RPBE on r2SCAN geometries gives the recoil ejection of F from the surface of aminated monoclinic HfO2(001), with 3.8 bridging NH2 and 3.8 bridging OH per nm², then modified (added HF: 0.9 per nm²) (F atom 1.60 Å below the topmost atom, with 2 F-Hf bonds to the surface, recoil along the outward surface normal, 1.06 nm² cell, 0 K) (remark: not checked against measurements) a neutral F removal energy at frozen geometry of 6.88 eV. r2SCAN predicts that the recoil ejection of Br from the surface of p(2×2)-reconstructed Si(100) slab (initially adsorbate-free, tilted dimers) with Br added at a surface density of 3.4 nm⁻² (outermost Br coordinated to 1 Si of the surface, kicked straight out along the normal, lateral cell area 1.18 nm², 0 K) (remark: this method missed its lab check on differences between elements' cohesive energies) has a neutral Br removal energy at frozen geometry of 3.62 eV. RPBE on r2SCAN geometries gives the recoil ejection of C from the surface of bare 4H-SiC(11-20) (kick along the outward normal to the C atom, which has 4 C-Si bonds to the surface and lies 1.56 Å below the highest atom, 1.07 nm² cell at 0 K) (remark: not checked against measurements) a neutral C removal energy at frozen geometry of 11.00 eV. RPBE on r2SCAN geometries gives the recoil ejection of H from the surface of non-crystalline SiO2 with OH, rearranged, then with added HCl at an areal density of 0.7 nm⁻² (kick along the outward normal to the H atom and not to its ligands, which has 1 H-Cl bond to the surface or its ligands and lies 0.71 Å below the highest atom, 1.45 nm² cell at 0 K) (remark: not checked against measurements; a learned potential made the glass) a neutral H removal energy at frozen geometry of 4.57 eV. RPBE on r2SCAN geometries predicts that the recoil ejection of RuCl from the surface of (0001) surface of ruthenium, initially bare, with 4.0 chlorine atoms added per square nanometer (kick along the outward normal to the group fragment of 1 Ru and 1 Cl as a whole with ligands that it shared with its neighbours, which has 9 Ru-Ru and 2 Cl-Ru bonds to the surface and whose Ru lies 1.95 Å below the highest atom, 0.76 nm² cell at 0 K) (remark: the same calculation in r2SCAN missed its lab check on differences between elements' cohesive energies) has a frozen-atom removal energy (to take neutral fragment of 1 Ru and 1 Cl far away with every atom frozen) of 7.62 eV. PBEsol on r2SCAN geometries gives the recoil ejection of GeHSiCl3 from the surface of Si0.5Ge0.5(100)-(2×1):H surface (initially one H per dimer atom) with HCl added at a coverage of 3.3 nm⁻² (outward normal recoil of the whole GeHSiCl3 group, 1 Ge-Ge and 1 Ge-Si bonds to the surface, Ge 3.46 Å below the highest atom, 1.22 nm² cell at 0 K) (remark: not checked against measurements) an unrelaxed binding energy of GeHSiCl3 (cost of removal as a neutral unit, all atoms fixed) of 4.33 eV. PBEsol on r2SCAN geometries gives the recoil ejection of TiF from the surface of initially clean TiN(100) surface with F added to a coverage of 11.2 × 10¹⁴ cm⁻² (0.71 nm² cell, 0 K, initial velocity along the outward normal given to the whole TiF unit, which is anchored by 5 Ti-N bonds and whose Ti sits 1.76 Å below the top atom) (remark: not checked against measurements) an unrelaxed binding energy of TiF (cost of removal as a neutral unit, all atoms fixed) of 9.16 eV. PBEsol on r2SCAN geometries gives the recoil ejection of GeCl from the surface of p(2×2)-reconstructed Ge(100) slab (initially adsorbate-free, tilted dimers) with Cl added at a surface density of 3.1 nm⁻² (entire GeCl fragment knocked perpendicularly away from the surface, initially held by 3 Ge–Ge bonds with its Ge atom 2.03 Å lower than the highest atom, lateral cell area 1.28 nm², 0 K) (remark: the same calculation in r2SCAN missed its lab check on differences between elements' cohesive energies) an unrelaxed binding energy of GeCl (cost of removal as a neutral unit, all atoms fixed) of 4.58 eV. HSE06 on r2SCAN geometries predicts that the recoil ejection of ZnCl2 from the surface of non-crystalline InGaZnO4 with OH, rearranged, then with added HCl at an areal density of 6.9 nm⁻² (1.16 nm² cell, 0 K, initial velocity along the outward normal given to the whole ZnCl2 unit, which is anchored by 2 Zn-Cl bonds and whose Zn sits 2.13 Å below the top atom) (remark: not checked against measurements; a learned potential made the glass) has an unrelaxed binding energy of ZnCl2 (cost of removal as a neutral unit, all atoms fixed) of 2.83 eV. PBEsol on r2SCAN geometries predicts that the recoil ejection of Al from the surface of amorphous Al2O3 with surface OH, after rearrangement (Al atom 3.04 Å below the topmost atom, with 4 Al-O bonds to the surface, recoil along the outward surface normal, 1.11 nm² cell, 0 K) (remark: not checked against measurements; a learned potential made the glass) has a neutral Al removal energy at frozen geometry of 16.78 eV. r2SCAN+rVV10 on r2SCAN geometries gives the recoil ejection of N from the surface of (111) surface of copper, initially bare, with 1.5 nitrogen atoms added per square nanometer (T = 0 K, cell area A = 0.66 nm², outward recoil ⊥ surface, outermost N bound to 3 substrate Cu atoms) (remark: the same calculation in r2SCAN missed its lab check on differences between elements' cohesive energies) a neutral N removal energy at frozen geometry of 3.65 eV. RPBE on r2SCAN geometries predicts that the recoil ejection of N from the surface of (110) surface of molybdenum, initially bare, with 14.3 nitrogen atoms added per square nanometer (T = 0 K, cell area A = 0.84 nm², outward recoil ⊥ surface, outermost N bound to 2 substrate Mo atoms) (remark: the same calculation in r2SCAN missed its lab check on differences between elements' cohesive energies) has a neutral N removal energy at frozen geometry of 6.76 eV. HSE06 on r2SCAN geometries predicts that the recoil ejection of O from the surface of reconstructed bare β-Ga2O3(010) (θ = 25° from the outward normal, φ random over open azimuths, highest atom O with 2 O-Ga surface bonds, 1.37 nm² cell, T = 0 K) (remark: not checked against measurements) has a neutral O removal energy at frozen geometry of 6.22 eV. RPBE on r2SCAN geometries gives the recoil ejection of Cl from the surface of (111) surface of aluminum, initially bare, with 7.3 chlorine atoms added per square nanometer (outermost Cl coordinated to 1 Al of the surface, kicked straight out along the normal, lateral cell area 0.83 nm², 0 K) (remark: the same calculation in r2SCAN missed its lab check on differences between elements' cohesive energies; may be of another electronic state than r2SCAN's) a neutral Cl removal energy at frozen geometry of 4.91 eV. PBEsol on r2SCAN geometries predicts that the recoil ejection of H from the surface of β-Si3N4(0001) with 6.0 F and 6.0 NH per nm² (kick 50° from the outward normal at a random open azimuth to the H atom, which has 1 H-N bond to the surface and lies 0.45 Å below the highest atom, 1.50 nm² cell at 0 K) (remark: not checked against measurements) has a neutral H removal energy at frozen geometry of 5.14 eV. HSE06 on r2SCAN geometries predicts that the recoil ejection of In from the surface of clean In0.5Ga0.5As(110) surface (25° off-normal (outward) kick at a random open azimuth on the In atom 0.71 Å under the highest atom, 3-fold In-As bonded to the surface, 1.46 nm² surface cell at 0 K) (remark: not checked against measurements) has a neutral In removal energy at frozen geometry of 5.30 eV. PBEsol on r2SCAN geometries gives the recoil ejection of Cl from the surface of initially bare cubic TaN(100), then modified (N replaced by 3 Cl: 2.6 per nm²) (outermost Cl coordinated to 1 Ta of the surface, kicked straight out along the normal, lateral cell area 0.77 nm², 0 K) (remark: not checked against measurements; may be of another electronic state than r2SCAN's) a neutral Cl removal energy at frozen geometry of 4.53 eV. PBEsol on r2SCAN geometries predicts that the recoil ejection of O from the surface of bare bixbyite In2O3(111) (kick along the outward normal to the O atom, which has 4 O-In bonds to the surface and lies 1.36 Å below the highest atom, 1.78 nm² cell at 0 K) (remark: not checked against measurements) has a neutral O removal energy at frozen geometry of 6.57 eV. r2SCAN+rVV10 on r2SCAN geometries gives the recoil ejection of ZrF from the surface of ZrO2(-111) (monoclinic, fluorinated, 18.0 F/nm²) (collective outward-normal kick to ZrF, 3 Zr-O and 4 Zr-F surface bonds, Zr 1.80 Å below the highest atom, 1.33 nm² cell, 0 K) (remark: not checked against measurements) an unrelaxed binding energy of ZrF (cost of removal as a neutral unit, all atoms fixed) of 20.28 eV. PBEsol on r2SCAN geometries predicts that the recoil ejection of Ti from the surface of clean TiC(100) surface (Ti atom 0.10 Å below the topmost atom, with 5 Ti-C bonds to the surface, recoil along the outward surface normal, 0.75 nm² cell, 0 K) (remark: not checked against measurements; the free atom's calculated spin isn't the real one's) has a neutral Ti removal energy at frozen geometry of 14.34 eV. RPBE on r2SCAN geometries gives the recoil ejection of W from the surface of (110) surface of tungsten, initially bare, with 1.2 oxygen atoms added per square nanometer (outward normal kick, W site with 10 W-W and 1 W-O bonds to the surface, 1.16 Å down from the uppermost atom, 0.85 nm² surface cell at 0 K) (remark: the same calculation in r2SCAN missed its lab check on differences between elements' cohesive energies; the free atom's calculated spin isn't the real one's) a neutral W removal energy at frozen geometry of 9.54 eV. PBEsol on r2SCAN geometries predicts that the recoil ejection of N from the surface of unsupported ML h-BN (θ = 50° from the outward normal, φ random over open azimuths, highest atom N with 3 N-B surface bonds, 4.06 nm² cell, T = 0 K) (remark: not checked against measurements) has a neutral N removal energy at frozen geometry of 13.56 eV. r2SCAN predicts that the recoil ejection of F from the surface of AlN(0001), with NH2 on three in four of the top Al atoms and NH3 on the rest, then modified (NH2 replaced by F: 1.0 per nm²) (F recoil perpendicular to and away from the surface, site 0.80 Å below the outermost atom, 1 F–Al surface bond, cell area 1.00 nm², 0 K) (remark: not checked against measurements) has a neutral F removal energy at frozen geometry of 7.39 eV. r2SCAN gives the recoil ejection of As from the surface of GaAs(100)-(2×2), ending in As-S pairs (kick along the outward normal to the As atom, which has 2 As-Ga and 1 As-S bonds to the surface and is outermost, 1.28 nm² cell at 0 K) (remark: not checked against measurements) a neutral As removal energy at frozen geometry of 5.08 eV. r2SCAN predicts that the recoil ejection of Cl from the surface of Cl-modified monolayer MoS2 (2.9 Cl/nm²) (outermost Cl coordinated to 1 Mo of the surface, kicked straight out along the normal, lateral cell area 1.40 nm², 0 K) (remark: not checked against measurements) has a neutral Cl removal energy at frozen geometry of 3.19 eV.